OH-terminated amorphous InGaZnO4 (6.9 OH nm⁻²), surface Zn atom (bonded to 3 O, and to F of the adsorbate; 1.4 Å below the adsorbate-free surface's top heavy atom) beside reacted NF3 (split into FNO (with O from the slab, with no bond to the surface), F (on Ga and Zn) and F (on Ga)), surface coverage 0.86 nm⁻² | PBEsol ΔSCF on r2SCAN+rVV10 geometries (remark: its lab check passed, but had no case like this; one small patch, and a learned potential made the glass; the surface is metastable, as it has a lower form; other products may be lower) | Zn 2p3/2 CLS relative to the substrate component 0.72 eV